1. TiTa$_{3}$B$_{4}$ (No. 25), under uniaxial strain of -2.4% in the [001] direction: PET-OMat-S (machine-learned potential) volume 11.0 Å^3/atom